{"formula": "a free-standing (100) film of 2 cation layers cut from polar orthorhombic (Pca21) HfO2", "case": "polar axis c, in-plane lattice relaxed, with areas as cut, bare", "xc": "r2SCAN+rVV10", "remark": "not checked against measurements; the film left that phase as it relaxed, and what it became depends on the search", "avg. bond length (cation layer no. 1 from the surface, top/bottom avg.) [angstrom]": 2.043}
{"formula": "monoclinic (P21/c) Hf0.5Zr0.5O2 with Y on 3.12% of the cation sites and Ta on 3.12% of the cation sites", "case": "stress-free, one quasi-random Hf15Zr15YTaO64 cell", "xc": "DFT-HSE06", "remark": "not checked against measurements", "calculated energy gap (counting any defect levels) [eV]": 5.2}
{"formula": "interstitial hydrogen in amorphous InGaZnO4", "xc": "DD-PBE0", "remark": "a learned potential made the glass; not checked against measurements", "standard deviation among sites of the lowest single-hop oxygen-to-oxygen proton hopping barrier, charge state +1 [eV]": 0.25}
{"formula": "additional Cl atom in a-TaN", "case": "in one cell, at the highest saddle of the easiest endless path, with nearby atoms Ta 2.29, Ta 2.32, N 2.46, N 2.50, N 2.58, Ta 2.63 Å away, without zero-point energy", "xc": "PBEsol on rescaled r2SCAN geometries", "remark": "not checked against measurements; an unconverged hop may be higher; for H in metallic glasses such barriers are mostly above the measured ones; a learned potential made the glass", "per-atom activation energy of the permeation coefficient with Cl2 gas as the reference state [eV]": 4.19, "activation energy for diffusion [eV]": 5.36}